Calculated properties

An O atom (neighbours Zn at 1.96 Å (which has 4 O), Zn at 2.13 Å (4 O), In at 2.17 Å (5 O), In at 2.30 Å (4 O); 2.91 Å from the defect) at an O vacancy holding one H (charge 0; as H on metal; the missing O was bonded to 2 In and 2 Zn; nearest metals In at 1.8 Å, In at 2.0 Å, In at 2.5 Å, Zn at 2.5 Å and Zn at 2.8 Å) in non-crystalline In–Ga–Zn oxide with [In]:[Ga]:[Zn] = 5:1:6 was studied in r²SCAN (remark: not checked against measurements; a learned potential made the glass; it may ionize in a larger cell; this form is never the stable one in HSE06), where its ¹⁷O isotropic hyperfine coupling constant equals -59.6 MHz, its smallest-magnitude ¹⁷O A-tensor principal component equals -50.1 MHz, its intermediate-magnitude ¹⁷O A-tensor principal component equals -50.3 MHz and its largest-magnitude ¹⁷O A-tensor principal component equals -78.4 MHz. An O atom (neighbours Ga at 1.79 Å (which has 3 O), Ga at 1.90 Å (5 O), Ga at 2.21 Å (5 O); 2.64 Å from the defect) at an O vacancy holding one H (charge 0; as H on metal; the missing O was bonded to 3 Ga; nearest metals Ga at 1.1 Å, Ga at 1.8 Å, Ga at 3.0 Å, Ga at 3.5 Å and Ga at 3.7 Å) in Ga₂O₃ in the amorphous phase was studied in r²SCAN (remark: not checked against measurements; a learned potential made the glass; this form is never the stable one in HSE06), where its ¹⁷O isotropic hyperfine coupling constant equals -36.6 MHz, its smallest-magnitude ¹⁷O A-tensor principal component equals -17.9 MHz, its intermediate-magnitude ¹⁷O A-tensor principal component equals -18.8 MHz and its largest-magnitude ¹⁷O A-tensor principal component equals -73.0 MHz. Within HSE06 on r²SCAN geometries, an O atom (neighbours Ga at 1.83 Å (which has 4 O), Ga at 1.86 Å (3 O), In at 2.22 Å (6 O); 3.11 Å from the defect) at an O vacancy (charge +1; the missing O was bonded to 2 In and 1 Ga; nearest metals In at 2.4 Å, In at 2.5 Å, Ga at 3.1 Å, Ga at 3.1 Å and In at 3.5 Å) in amorphous InGaZnO4 of low density (5.24 g/cm³) (remark: not checked against measurements; a learned potential made the glass; this form is never the stable one in HSE06) is found to have a ¹⁷O isotropic hyperfine coupling constant of -57.0 MHz, a smallest-magnitude ¹⁷O A-tensor principal component of -44.9 MHz, an intermediate-magnitude ¹⁷O A-tensor principal component of -45.7 MHz and a largest-magnitude ¹⁷O A-tensor principal component of -80.4 MHz. Within HSE06 on r²SCAN geometries, an O atom (neighbours Ga at 1.85 Å (which has 4 O), Ga at 1.86 Å (5 O), Ga at 1.96 Å (4 O); 2.92 Å from the defect) at an O vacancy (charge +1; the missing O was bonded to 2 Ga and 1 Zn; nearest metals Ga at 1.8 Å, Ga at 1.9 Å, Zn at 2.6 Å, Ga at 3.5 Å and Ga at 3.8 Å) in amorphous Ga-Zn oxide (Ga:Zn = 1:1) (remark: not checked against measurements; a learned potential made the glass; this form is never the stable one in HSE06) is found to have a ¹⁷O isotropic hyperfine coupling constant of -32.4 MHz, a smallest-magnitude ¹⁷O A-tensor principal component of -22.3 MHz, an intermediate-magnitude ¹⁷O A-tensor principal component of -22.4 MHz and a largest-magnitude ¹⁷O A-tensor principal component of -52.4 MHz. Within r²SCAN, an O atom (neighbours Ga at 1.83 Å (which has 3 O), Ga at 1.91 Å (4 O), Zn at 2.09 Å (5 O); 2.64 Å from the defect) at an O vacancy (charge +1; the missing O was bonded to 1 Ga and 2 Zn; nearest metals Ga at 1.8 Å, Zn at 1.8 Å, Zn at 1.8 Å, Zn at 3.1 Å and Zn at 3.4 Å) in amorphous Ga-Zn oxide (Ga:Zn = 1:5) (remark: not checked against measurements; a learned potential made the glass; this form is never the stable one in HSE06) is found to have a ¹⁷O isotropic hyperfine coupling constant of -58.7 MHz, a smallest-magnitude ¹⁷O A-tensor principal component of -46.1 MHz, an intermediate-magnitude ¹⁷O A-tensor principal component of -46.4 MHz and a largest-magnitude ¹⁷O A-tensor principal component of -83.7 MHz. Within r²SCAN, an O atom (neighbours Ga at 1.92 Å (which has 4 O), Ga at 1.92 Å (3 O), Zn at 2.00 Å (4 O), Zn at 2.03 Å (5 O); 2.89 Å from the defect) at an O vacancy (charge +1; the missing O was bonded to 1 In, 1 Ga and 1 Zn; nearest metals Zn at 1.7 Å, Ga at 1.9 Å, In at 2.6 Å, Ga at 3.0 Å and Ga at 3.0 Å) in non-crystalline In–Ga–Zn oxide with [In]:[Ga]:[Zn] = 1:3:2 (remark: not checked against measurements; a learned potential made the glass; this form is never the stable one in HSE06) is found to have a ¹⁷O isotropic hyperfine coupling constant of -47.6 MHz, a smallest-magnitude ¹⁷O A-tensor principal component of -37.4 MHz, an intermediate-magnitude ¹⁷O A-tensor principal component of -37.5 MHz and a largest-magnitude ¹⁷O A-tensor principal component of -67.8 MHz. Within r²SCAN, an O atom (neighbours Ga at 1.89 Å (which has 3 O), Zn at 1.95 Å (4 O), Zn at 1.98 Å (3 O), Zn at 2.24 Å (5 O); 2.9 Å from the defect) at an O vacancy (charge +1; the missing O was bonded to 2 Ga and 2 Zn; nearest metals Ga at 1.8 Å, Zn at 2.2 Å, Zn at 2.4 Å, Ga at 3.0 Å and Zn at 3.1 Å) in non-crystalline In–Ga–Zn oxide with [In]:[Ga]:[Zn] = 1:3:6 (remark: not checked against measurements; a learned potential made the glass; it may ionize in a larger cell; this form is never the stable one in HSE06) is found to have a ¹⁷O isotropic hyperfine coupling constant of -86.0 MHz, a smallest-magnitude ¹⁷O A-tensor principal component of -73.0 MHz, an intermediate-magnitude ¹⁷O A-tensor principal component of -73.0 MHz and a largest-magnitude ¹⁷O A-tensor principal component of -112 MHz. Within r²SCAN, an O atom (neighbours Ga at 1.89 Å (which has 5 O), In at 2.15 Å (4 O), In at 2.22 Å (6 O); 3.09 Å from the defect) at an O vacancy (charge +1; the missing O was bonded to 1 In, 1 Ga and 1 Zn; nearest metals Ga at 1.7 Å, In at 2.0 Å, Zn at 2.3 Å, In at 3.2 Å and Zn at 3.4 Å) in non-crystalline In–Ga–Zn oxide with [In]:[Ga]:[Zn] = 4:2:3 (remark: not checked against measurements; a learned potential made the glass; this form is never the stable one in HSE06) is found to have a ¹⁷O isotropic hyperfine coupling constant of -47.7 MHz, a smallest-magnitude ¹⁷O A-tensor principal component of -31.2 MHz, an intermediate-magnitude ¹⁷O A-tensor principal component of -31.2 MHz and a largest-magnitude ¹⁷O A-tensor principal component of -80.6 MHz. An O atom (neighbours Ga at 1.87 Å (which has 4 O), Ga at 1.93 Å (3 O), Zn at 1.96 Å (4 O), In at 2.64 Å (5 O); 2.91 Å from the defect) at an O vacancy (charge +1; the missing O was bonded to 1 In and 2 Ga; nearest metals Ga at 1.8 Å, Ga at 2.3 Å, In at 3.3 Å, In at 3.3 Å and Ga at 3.5 Å) in amorphous In-Ga-Zn oxide (In:Ga:Zn = 1:2:1) was studied in LAK on r²SCAN geometries (remark: not checked against measurements; a learned potential made the glass; this form is never the stable one in HSE06), where its ¹⁷O isotropic hyperfine coupling constant equals -78.0 MHz, its smallest-magnitude ¹⁷O A-tensor principal component equals -68.0 MHz, its intermediate-magnitude ¹⁷O A-tensor principal component equals -68.0 MHz and its largest-magnitude ¹⁷O A-tensor principal component equals -98.0 MHz. Within HSE06 on r²SCAN geometries, an O atom (neighbours Ga at 1.84 Å (which has 3 O), Ga at 1.92 Å (5 O), In at 2.21 Å (6 O); 2.84 Å from the defect) at an O vacancy (charge +1; the missing O was bonded to 1 Ga and 2 Zn; nearest metals Ga at 1.8 Å, Zn at 2.0 Å, Zn at 2.4 Å, Zn at 3.5 Å and Zn at 3.7 Å) in non-crystalline In–Ga–Zn oxide with [In]:[Ga]:[Zn] = 1:1:2 (remark: not checked against measurements; a learned potential made the glass; this form is never the stable one in HSE06) is found to have a ¹⁷O isotropic hyperfine coupling constant of -66.3 MHz, a smallest-magnitude ¹⁷O A-tensor principal component of -53.6 MHz, an intermediate-magnitude ¹⁷O A-tensor principal component of -54.1 MHz and a largest-magnitude ¹⁷O A-tensor principal component of -91.3 MHz. An O atom (neighbours Ga at 1.84 Å (which has 3 O), Zn at 2.01 Å (4 O), In at 2.23 Å (5 O), Ga at 2.31 Å (5 O); 2.82 Å from the defect) at an O vacancy (charge +1; the missing O was bonded to 2 Ga and 1 Zn; nearest metals Ga at 1.6 Å, Ga at 1.9 Å, Zn at 2.1 Å, Zn at 3.0 Å and In at 3.2 Å) in non-crystalline In–Ga–Zn oxide with [In]:[Ga]:[Zn] = 2:1:2 was studied in LAK on r²SCAN geometries (remark: not checked against measurements; a learned potential made the glass; this form is never the stable one in HSE06), where its ¹⁷O isotropic hyperfine coupling constant equals -40.4 MHz, its smallest-magnitude ¹⁷O A-tensor principal component equals -30.1 MHz, its intermediate-magnitude ¹⁷O A-tensor principal component equals -30.5 MHz and its largest-magnitude ¹⁷O A-tensor principal component equals -60.5 MHz. Within LAK on r²SCAN geometries, an O atom (neighbours Zn at 1.96 Å (which has 4 O), Zn at 1.97 Å (4 O), Zn at 2.02 Å (5 O), Zn at 2.07 Å (5 O); 2.79 Å from the defect) at interstitial H (charge 0; as H on metal; nearest metals Zn at 1.7 Å, Zn at 1.8 Å, Zn at 2.5 Å, Zn at 2.8 Å and Zn at 2.8 Å) in amorphous ternary oxide containing indium and zinc in a mole ratio of 1 to 3 (remark: a learned potential made the glass; the structure isn't a minimum in HSE06; this form is never the stable one in HSE06) is found to have a ¹⁷O isotropic hyperfine coupling constant of -17.9 MHz, a smallest-magnitude ¹⁷O A-tensor principal component of -6.0 MHz, an intermediate-magnitude ¹⁷O A-tensor principal component of -6.0 MHz and a largest-magnitude ¹⁷O A-tensor principal component of -41.8 MHz. An O atom (neighbours Ga at 1.95 Å (which has 5 O), In at 2.03 Å (3 O), In at 2.17 Å (5 O); 2.75 Å from the defect) at an O vacancy (charge +1; the missing O was bonded to 1 In and 2 Ga; nearest metals In at 1.5 Å, Ga at 1.8 Å, Ga at 3.5 Å, Ga at 3.5 Å and In at 3.5 Å) in amorphous ternary oxide containing indium and gallium in a mole ratio of 1 to 1 was studied in r²SCAN (remark: not checked against measurements; a learned potential made the glass; this form is never the stable one in HSE06), where its ¹⁷O isotropic hyperfine coupling constant equals -28.6 MHz, its smallest-magnitude ¹⁷O A-tensor principal component equals -16.9 MHz, its intermediate-magnitude ¹⁷O A-tensor principal component equals -18.2 MHz and its largest-magnitude ¹⁷O A-tensor principal component equals -50.7 MHz.